DFT results

When tetragonal GeN4Sc2Zn (space group I-4, #82) is calculated with HSE06 hybrid DFT, the theoretical direct band gap is 4.180 eV. We ran vdW-DF2 on cubic MgNi2Zr (space group Fm-3m, #225) (applied [001]–[110] shear of +2.25%) (remark: without LO-TO splitting) and found that its highest Γ-point phonon frequency is 293 cm-1. When orthorhombic CRb (space group Immm, #71) is calculated with MACE-MPA-0 (machine-learned potential), the enthalpy of formation is 0.24 eV atom⁻¹. We ran MS2 on Hf2MoAu (space group Fm-3m) and found that its average volume per atom is 18.2 Å3/atom. Experimentally, unstrained La3O7Ta (orthorhombic weberite, Cmcm) has a band gap of 4.6 eV. We ran GW (G0W0 from r2SCAN) on weberite-type La3O7Ta (ε_[100] = +0.5%, uniaxial) and found that its theoretical E_g is 5.39 eV. When Pb4SSe3 (space group P4/mmm) is calculated with DFT (PBEsol), the elastic stiffness constant C44 is 17.86 GPa, the Poisson's ratio (Voigt–Reuss–Hill average) is 0.264, the polycrystalline longitudinal sound velocity is 3.420 km s⁻¹, the transverse elastic wave velocity in the polycrystal is 1.937 km s⁻¹ and the Debye temperature (elastic) is 211.8 K. When orthorhombic GeSi5 (space group Imm2, #44) (ε_[001] = +1%, uniaxial) is calculated with DFT (PBEsol), the E_strained − E_unstrained is 0.745 meV per atom and the σ_uniaxial (tensile > 0) is 1.187 GPa. We ran r2SCAN meta-GGA on Y2RuNiZn (space group Imm2) (-2% biaxial strain in the (001) plane) and found that its lattice parameter a is 4.031 Å, its lattice parameter b is 8.096 Å, its lattice constant c is 5.722 Å, its calculated density is 7.165 g/cm3, its mean nearest-neighbor separation is 2.646 Å and its minimum distance from Zn to its nearest neighbors is 2.513 Å. When trigonal F6GeLi2 (space group P-31m, #162) is calculated with vdW-DF2, the theoretical E_g is 5.19 eV. We ran DFT (PBEsol) on monoclinic Ag4AuSn (space group C2, #5) (ε_[001] = -3.6%, uniaxial) (remark: without LO-TO splitting) and found that its highest Γ-point phonon frequency is 175 cm-1. We ran HSE06 hybrid DFT on dhcp Pd (space group P6_3/mmc, #194) (ε_[11-20] = +1.6%, uniaxial) and found that its lowest zone-centre optic mode frequency (negative when imaginary) is 32.31 cm-1. When Ta2VC3 (space group P4/mmm) is calculated with HSE06 hybrid DFT, the density of electronic states g(E) within roughly 0.4 eV on either side of the Fermi level is 0.325 states/eV per atom. When PoCl (space group C2/m) is calculated with rVV10, the lowest zone-centre optic mode frequency (negative when imaginary) is 29.68 cm-1. When trigonal MoP4Ta2Zr (space group P3m1, #156) is calculated with r2SCAN meta-GGA, the theoretical E_g is 0.00 eV. We ran DFT-LDA on ZnSnAsSb (space group R3m) and found that its average volume per atom is 27.2 Å3/atom. When CaCd2Sb2 (space group P-3m1) (at 6 GPa) is calculated with r2SCAN meta-GGA, the lowest zone-centre optic mode frequency (negative when imaginary) is 56.11 cm-1.